Relaxed structures from a DFT study of the aqueous equilibrium [Ba(C3H3O4)(H2O)8]⁺ ⇌ [Ba(C3H2O4)(H2O)6] + 2 H2O + H⁺; ligand, in any protonation state: malonate

They can include metastable forms and fragments. Learned potentials proposed many of the starting structures.

A dissolved species (1 Ba, 3 C, 19 H and 12 O atoms, charge +1, singlet), relaxed in B3LYP-D4 in a continuum of water:
35
pbc="F F F"
Ba -0.339 -0.961 0.044
O 3.163 4.442 0.329
C 2.221 3.678 0.174
O 1.839 2.859 1.137
C 1.419 3.648 -1.117
C 0.477 2.466 -1.347
O 0.163 1.754 -0.336
O 0.049 2.272 -2.506
H 0.797 4.562 -1.119
H 2.11 3.752 -1.965
O -1.25 -0.111 -2.498
O -2.875 0.373 0.564
O 2.427 -0.339 0.113
O 0.839 -3.112 1.476
O -2.352 -2.035 1.899
O -2.155 -3.012 -0.778
O 1.082 -2.57 -1.797
O 0.079 0.18 2.601
H 2.682 0.551 0.405
H 0.591 0.997 2.702
H -1.026 -0.611 -3.297
H -2.838 1.272 0.926
H 1.099 -3.918 1.003
H 2.047 -2.667 -1.782
H -2.276 -2.219 2.847
H -2.815 -2.918 -1.482
H 0.465 -3.428 2.313
H -0.633 0.252 3.255
H 3.087 -0.929 0.507
H -2.895 -1.228 1.828
H -0.815 0.775 -2.606
H -3.529 0.423 -0.151
H -2.667 -3.073 0.047
H 0.752 -3.414 -2.142
H 1.074 2.29 0.751

A dissolved species (1 Ba, 3 C, 17 H and 11 O atoms, charge +1, singlet), relaxed in B3LYP-D4 in a continuum of water:
32
pbc="F F F"
Ba -0.983 0.542 0.284
O 2.013 -2.733 0.094
C 3.048 -2.601 -0.718
O 3.577 -3.575 -1.234
C 3.564 -1.19 -0.949
C 2.623 -0.031 -0.62
O 1.677 -0.258 0.207
O 2.84 1.077 -1.156
H 3.93 -1.107 -1.981
H 4.45 -1.075 -0.297
O -2.519 2.888 0.606
O -2.385 0.968 -2.118
O 0.62 2.587 -0.773
O -0.308 1.547 2.815
O -0.637 -1.626 -1.484
O -0.603 -1.655 2.019
O -3.531 -0.239 1.154
H -0.127 -2.448 1.727
H -3.79 -1.142 1.393
H -3.198 3.006 1.288
H 0.408 3.095 -1.57
H -0.25 2.49 3.03
H -2.804 1.816 -2.333
H -1.333 -2.106 -1.958
H 1.489 2.143 -0.957
H -1.245 -1.974 2.67
H 0.341 1.118 3.394
H -2.138 3.771 0.48
H -2.12 0.597 -2.974
H 1.714 -1.785 0.343
H -4.357 0.197 0.892
H 0.033 -2.295 -1.273

A dissolved species (1 Ba, 3 C, 15 H and 10 O atoms, charge +1, singlet), relaxed in B3LYP-D4 in a continuum of water:
29
pbc="F F F"
Ba -0.31 0.734 0.805
O 2.296 -2.921 -2.102
C 1.595 -2.764 -3.208
O 1.801 -3.459 -4.194
C 0.529 -1.68 -3.212
C 0.26 -0.925 -1.914
O -0.681 -0.098 -1.887
O 1.008 -1.153 -0.904
H -0.412 -2.125 -3.57
H 0.817 -0.942 -3.98
O -1.16 1.588 3.333
O -1.366 -1.696 1.718
O -3.092 0.9 0.454
O 1.721 -0.305 2.422
O 1.975 2.137 -0.006
O -0.9 3.418 0.325
H 1.932 -2.248 -1.417
H -1.225 1.035 4.127
H -1.112 2.499 3.664
H -2.26 -1.993 1.487
H -0.849 -2.511 1.813
H -3.58 0.415 -0.229
H -3.714 0.982 1.194
H 1.698 -0.363 3.39
H 2.275 -1.05 2.141
H 2.844 1.715 -0.097
H 1.963 2.83 -0.684
H -1.778 3.829 0.328
H -0.276 4.151 0.204

A dissolved species (1 Ba, 3 C, 13 H and 9 O atoms, charge +1, singlet), relaxed in B3LYP-D4 in a continuum of water:
26
pbc="F F F"
Ba -1.188 0.207 0.54
O 3.582 0.689 -1.74
C 3.919 -0.584 -1.655
O 4.943 -1.003 -2.177
C 2.997 -1.5 -0.868
C 1.65 -0.949 -0.414
O 0.809 -1.742 0.071
O 1.43 0.304 -0.529
H 2.839 -2.42 -1.45
H 3.549 -1.812 0.036
O -3.937 0.413 0.17
O -2.294 -1.882 1.962
O 0.454 0.852 2.673
O -1.365 -0.004 -2.199
O -1.63 2.931 0.628
H 2.68 0.795 -1.265
H -4.543 -0.341 0.1
H -4.382 1.136 -0.299
H -1.799 -2.584 2.413
H -3.175 -1.892 2.369
H 0.19 1.17 3.551
H 1.382 1.116 2.578
H -2.151 0.063 -2.763
H -0.61 0.01 -2.808
H -0.973 3.614 0.837
H -2.378 3.411 0.239

A dissolved species with 12 outer waters (1 Ba, 3 C, 39 H and 22 O atoms, charge +1, singlet), relaxed in B3LYP-D4 in a continuum of water:
65
pbc="F F F"
Ba 0.231 0.174 -0.112
O -0.021 -4.145 -2.96
C 1.011 -3.89 -3.75
O 1.567 -4.783 -4.373
C 1.441 -2.438 -3.864
C 0.964 -1.485 -2.773
O 1.55 -0.391 -2.614
O -0.038 -1.842 -2.063
H 1.03 -2.063 -4.82
H 2.534 -2.393 -3.96
O -0.22 0.972 2.604
O -0.435 -2.32 1.159
O -2.552 -0.117 -0.489
O 2.61 -1.061 0.654
O 2.07 2.247 0.569
O -0.952 2.518 -1.241
H -0.255 -3.254 -2.486
H 0.654 1.288 2.931
H -0.806 1.766 2.609
H -0.318 -2.206 2.134
H 0.137 -3.061 0.904
H -2.931 -0.914 -0.049
H -3.031 0.675 -0.159
H 2.692 -1.218 1.619
H 2.75 -1.938 0.222
H 2.339 2.067 1.496
H 1.544 3.077 0.616
H -1.015 2.399 -2.223
H -1.877 2.559 -0.914
O -1.111 1.854 -3.876
H -1.73 1.094 -3.729
H -1.589 2.465 -4.457
O 0.166 4.268 0.536
H -0.216 3.823 -0.256
H 0.259 5.223 0.313
O 2.925 -3.415 -0.71
H 3.762 -3.876 -0.553
H 2.226 -4.095 -0.563
O -0.107 -1.496 3.731
H -0.328 -0.564 3.485
H -0.647 -1.719 4.504
O -3.119 -2.548 0.621
H -2.165 -2.584 0.877
H -3.609 -2.596 1.455
O -2.73 -0.253 -3.229
H -3.655 -0.114 -3.482
H -2.726 -0.224 -2.239
O 2.433 1.487 3.239
H 2.637 0.536 3.413
H 2.758 1.982 4.005
O 2.607 -1.231 3.443
H 1.677 -1.45 3.69
H 3.178 -1.752 4.027
O 0.942 -5.325 -0.494
H 0.447 -5.097 -1.304
H 0.287 -5.296 0.219
O -3.34 2.409 0.23
H -4.161 2.914 0.135
H -2.883 2.766 1.031
O -1.694 3.261 2.241
H -1.961 3.852 2.961
H -1.022 3.759 1.705
O 0.413 6.955 -0.077
H 1.336 7.235 -0.184
H 0.065 7.53 0.622

A dissolved species with 12 outer waters (1 Ba, 3 C, 43 H and 24 O atoms, charge +1, singlet), relaxed in B3LYP-D4 in a continuum of water:
71
pbc="F F F"
Ba 0.359 -0.211 -0.413
O 2.269 5.753 0.609
C 1.494 4.873 0.243
O 0.992 4.015 1.103
C 1.055 4.747 -1.201
C 0.479 3.401 -1.642
O 0.049 2.614 -0.732
O 0.439 3.152 -2.865
H 0.259 5.5 -1.351
H 1.884 5.042 -1.858
O -0.155 0.548 -3.168
O -2.299 1.041 -0.62
O 2.994 0.896 -0.295
O 1.748 -2.349 0.969
O -1.331 -1.441 1.637
O -1.316 -2.14 -1.744
O 2.19 -1.491 -2.209
O 0.859 0.9 2.184
H 3.174 1.397 0.531
H 1.695 1.413 2.265
H 0.444 0.155 -3.82
H -1.847 1.881 -0.822
H 1.387 -3.231 0.708
H 3.002 -1.683 -1.699
H -0.769 -1.542 2.433
H -2.023 -1.654 -2.218
H 1.539 -2.241 1.921
H 0.137 1.472 2.546
H 3.597 0.126 -0.253
H -2.041 -0.804 1.877
H 0.047 1.523 -3.163
H -2.665 0.707 -1.473
H -1.749 -2.746 -1.1
H 1.795 -2.372 -2.415
H 0.482 3.311 0.558
O 3.669 4.754 2.807
H 4.588 5.053 2.737
H 3.193 5.217 2.079
O 3.344 2.102 2.213
H 3.487 3.059 2.427
H 3.99 1.615 2.747
O -4.581 0.277 -5.091
H -4.992 -0.536 -5.426
H -5.329 0.842 -4.841
O 4.131 -1.684 -0.16
H 3.393 -2.045 0.392
H 4.926 -2.185 0.073
O -1.294 2.34 3.063
H -1.391 2.356 4.027
H -2.029 1.767 2.738
O 0.803 -1.482 3.438
H 0.995 -1.518 4.386
H 0.913 -0.537 3.155
O 0.719 -3.8 -2.617
H 0.791 -4.256 -1.75
H -0.079 -3.238 -2.493
O -2.798 -0.16 -3.017
H -3.432 -0.006 -3.754
H -1.912 0.147 -3.32
O -1.943 -3.752 0.367
H -1.827 -2.965 0.955
H -2.756 -4.223 0.661
O -3.118 0.638 1.905
H -4.075 0.63 2.059
H -2.987 0.839 0.944
O 0.587 -4.667 0.064
H -0.372 -4.47 0.223
H 0.76 -5.525 0.479
O -4.204 -5.162 1.117
H -5.029 -4.752 0.811
H -4.314 -5.237 2.078
